[HSE06] hafnon (HfSiO4), missing silicon atom, net magnetization 1 μB (q = -3), 0 μB (q = -4), metastable geometry for q = -3 (remark: one charge is never the lowest (negative U); an unsure charge correction; such barriers missed their lab check, and real ones can be far lower): classical capture barrier from the configuration-coordinate curves (electron capture at charge -3) = 1.42 eV, Marcus capture barrier (hole capture at charge -4) = 0.32 eV
[r2SCAN] TiAl3 [I4/mmm], Fe migration by the vacancy mechanism, on Al's site, paired with a vacancy of Al, rich limits set by the pure elements or spontaneous vacancies, ignoring other compounds (remark: this method missed its lab check; an upper bound; diffusion in real samples may be far faster): activation energy of diffusion with equilibrium vacancies (Ti-rich) = 2.89 eV, activation energy of diffusion with equilibrium vacancies (Al-rich) = 3.47 eV
[ωB97M-V//ωB97X-D3(BJ)] gas-phase dissociation SeH(OMe)⁻ → SeH⁻ + OCH3 (remark: not checked against measurements): dissociation energy at 0 K = 0.53 eV
[r2SCAN with semicore states] a-InGaZnO (In:Ga:Zn = 3:1:2), In atom (bonded to 5 O at 2.07 to 2.28 Å), pristine, quenched model 4 (remark: such values missed their lab check, which had only other elements; a learned potential made the glass): quadrupole coupling C_Q of ¹¹⁵In = -322 MHz
[r2SCAN+rVV10] fluorinated (-111) surface of monoclinic ZrO2 with 18.0 F atoms per nm², reaction Zr* + 4 F* + 2 SiH4(g) → Zr vacancy + ZrH2F2(g) + 2 SiH3F(g) at a top Zr atom (originally bonded to already come out onto the surface, 6.4 Å from its site, and has 6 F), surface: rebuilt, cell area: 1.33 nm² (remark: this method missed its lab check on which materials etch; the surface has many rebuilt forms, and lower ones may exist; the surface is metastable, as it has a lower form): overall reaction energy per atom removed = 4.85 eV
[rev-vdW-DF2] Ti(N(CH3)2)Cp adsorbed on Si-terminated C49-TiSi2(021) (axes a < c < b) (remark: this method missed its lab check; some starts fell apart, so it may be short-lived): formation energy (against Ti(s), CH4(g), NH3(g) and H2(g)) = 4.37 eV
[ωB97M-V//r2SCAN+rVV10 with a CCSD(T) cluster correction] α-cristobalite SiO2(101) surface with a single-silanol density of 4.9 nm⁻², reaction O-Zr(NMe2)3* + NH3 → O-Zr(NH2)(NMe2)2* + HNMe2 (co-reactant's ligand exchange; following O-H* + Zr(NMe2)4 → O-Zr(NMe2)3* + HNMe2; the grafted Zr is bonded to one O and one OH of the surface), 1.63 nm² surface cell (remark: r2SCAN+rVV10 missed its lab check on barriers; a barrierless path may exist; a lower path may exist): activation barrier (from the adsorbed state) = 1.21 eV, transition-state energy (relative to the separated reactants) = 0.42 eV
[r2SCAN] interstitial H near the interface of SiO2 on Si(001) (model 3), 5.6 Å into the amorphous SiO2 from interface 1, bonded to 1 O at charge +1, bonded to 1 Si at charge -1 (remark: one site in one model; shallow levels aren't counted; its depth differs with its charge): stable charge with the Fermi level at the VBM of Si = 1 e, stable charge with the Fermi level at the CBM of Si = -1 e
[r2SCAN-D4//ωB97X-D3(BJ)] appearance of Br⁺ from gaseous VOBr under electron impact (co-products: VO + 2 e⁻) (remark: not checked against measurements): thermochemical threshold energy at 0 K = 15.49 eV
[CCSD(T)//ωB97X-D3(BJ)] the gas-phase protolysis IrCl(CO)3 + N2H4 → Ir(NH2NH)(CO)3 + HCl (remark: the same calculation in ωB97M-V missed its lab check on transition metals' reaction enthalpies): reaction enthalpy at 298 K = 75.9 kJ/mol
[r2SCAN] 4H-SiC [P63mc], P on C's site next to a vacancy of C, 4H polytype, charge -1, on the C site with 4 Si at 1.88 to 1.90 Å (remark: such values missed their lab check): initial-state C 1s binding-energy shift from the perfect crystal (one atom 3.3 Å from the defect's centre, the lower in value of 2 sorts there) = -0.16 eV, initial-state C 1s binding-energy shift from the perfect crystal (one atom 3.3 Å from the defect's centre, the higher in value of 2 sorts there) = -0.03 eV
[harmonic transition-state theory on rev-vdW-DF2] dissociation step cyclo[CH(O)CHCHCHCHCH]_ads → C6H6_ads + O_ads on the Ir(211) slab (remark: this method missed its lab check on barriers): log10 of the forward rate constant in s⁻¹ (200 °C) = 3.2, log10 of the forward rate constant in s⁻¹ (300 °C) = 4.9, log10 of the forward rate constant in s⁻¹ (400 °C) = 6.1, log10 of the backward rate constant in s⁻¹ (300 °C, per site at unit coverages) = -5.5
[rev-vdW-DF2] MoOCl4 surface species on a Mo3Si(110) slab with silicon termination: longest Mo-Cl bond length within the adsorbate = 2.64 Å, Mo-O bond length within the adsorbate = 2.11 Å
[RPBE] C [No. 227], under (110)[1-10] shear, all other stress components relaxed (remark: the same calculation in r2SCAN missed its lab check; another distortion may set in much earlier): ideal shear strength (first peak of the true stress) = 126.7 GPa
[harmonic transition-state theory on r2SCAN+rVV10//rev-vdW-DF2] decomposition of adsorbed CHCHCCHC to adsorbed CHCCHC and adsorbed CH on the Co(0001) surface (remark: the same calculation in rev-vdW-DF2 missed its lab check on barriers; its magnetic state may differ from rev-vdW-DF2's): log10 of the forward rate constant in s⁻¹ (200 °C) = -0.5, log10 of the forward rate constant in s⁻¹ (300 °C) = 1.9, log10 of the forward rate constant in s⁻¹ (400 °C) = 3.6, log10 of the backward rate constant in s⁻¹ (300 °C, per site at unit coverages) = 4.1
[r2SCAN+rVV10] a shorted capacitor of polar (Pca21) Hf0.5Zr0.5O2 (001) between Mo(110) electrodes, 8 cation planes thick, ordered alloy, bcc Mo strained to fit the film, abrupt single-domain model, polarization counted from cubic fluorite, with 1/6 O added for each outermost cation at its top interface, polarized away from the top interface, planes counted from the interface that the polarization points away from (remark: not checked against measurements): mean cation Bader charge in cation plane 1 = 2.48 e, mean cation Bader charge in cation plane 2 = 2.67 e, mean cation Bader charge in cation plane 3 = 2.67 e, mean cation Bader charge in cation plane 4 = 2.67 e, mean cation Bader charge in cation plane 5 = 2.67 e, mean cation Bader charge in cation plane 6 = 2.67 e